Crystal; Space group; Functional; Total magnetic moment per atom [μ_B/atom]
tetragonal MoTiN₂; P4/mmm; r²SCAN; 0.00